We ran PET-OMat-S (machine-learned potential) on Pb incorporated on the Ga sublattice (Pb_Ga) (next to 8 Ga and 4 Mn) in Mn2Ga3 in No. 83 (1/18 substitution) and found that its substitution energy is 2.07 eV.
When Se incorporated on the As sublattice (Se_As) (site 4 of 8) in In3Ga2Al3As8 in No. 8 (1/24 substitution) is calculated with LDA (remark: doubtful: it includes the strain energy of another functional's geometry), the substitution energy is 0.11 eV.
When As incorporated on the P sublattice (As_P) in IrPTe in No. 61 (1/8 substitution) is calculated with LDA (remark: doubtful: it includes the strain energy of another functional's geometry), the substitution energy is 0.51 eV.
When Ag incorporated on the Co sublattice (Ag_Co) in Co2B in No. 140 (1/16 substitution) is calculated with r2SCAN+rVV10, the substitution energy is 2.64 eV.
When Ru incorporated on the Fe sublattice (Ru_Fe) in FeNiGa2 in No. 123 (1/8 substitution) is calculated with rMS-RPBEl (remark: doubtful: it includes the strain energy of another functional's geometry), the substitution energy is -0.34 eV.
When F incorporated on the O sublattice (F_O) (next to 1 H and 1 P) in ferroelectric RDP (RbH2PO4) (1/16 substitution) is calculated with WC (remark: doubtful: it includes the strain energy of another functional's geometry), the substitution energy is 3.02 eV.
We ran PET-OMat-S (machine-learned potential) on Fe incorporated on the Ge sublattice (Fe_Ge) in CdGeP2 chalcopyrite (1/8 substitution) and found that its substitution energy is 0.94 eV.
When Zn incorporated on the Mg sublattice (Zn_Mg) in MgPb2SnS4 in No. 2 (1/4 substitution) is calculated with PET-MAD-S 1.6 (machine-learned potential) (remark: doubtful: the cells may differ in a second way, such as a distortion that only some of them made, so their differences needn't come from the stated change), the substitution energy is 1.71 eV.
We ran PBEsol on Zr incorporated on the Ca sublattice (Zr_Ca) in CaIrInGa2Al in No. 51 (1/4 substitution) and found that its substitution energy is 0.75 eV.
When Ni incorporated on the Al sublattice (Ni_Al) (next to 9 Al and 5 Ru) in Ru2Al3 in No. 139 (1/27 substitution) is calculated with r2SCAN+rVV10, the substitution energy is 1.79 eV.
We ran BEEF-vdW on Cd substituting for Nb in A15 Nb3Si in Pm-3n (1 in 24) (remark: doubtful: it includes the strain energy of another functional's geometry) and found that its substitution energy is 1.25 eV.
We ran PBEsol on Li incorporated on the Fe sublattice (Li_Fe) in FeGa3 in No. 136 (1/8 substitution) (remark: doubtful) and found that its substitution energy is 1.62 eV.
When Bi incorporated on the Zr sublattice (Bi_Zr) in Al4Zr2C5 in No. 166 (1/6 substitution) is calculated with SCAN (remark: doubtful: it includes the strain energy of another functional's geometry), the substitution energy is 7.62 eV.
We ran BLYP on Rh incorporated on the Ge sublattice (Rh_Ge) in A15 Nb3Ge (1/8 substitution) (remark: doubtful: it includes the strain energy of another functional's geometry) and found that its substitution energy is -0.64 eV.
We ran r2SCAN on Nb incorporated on the Sc sublattice (Nb_Sc) (site 2 of 2) in Sc8GeAs5 in No. 82 (1/16 substitution) and found that its substitution energy is 1.24 eV.
We ran MS-B86bl on As incorporated on the Si sublattice (As_Si) (site 1 of 2) in Mo4Co4GeSi3 in No. 5 (1/9 substitution) (remark: doubtful: it includes the strain energy of another functional's geometry) and found that its substitution energy is 1.87 eV.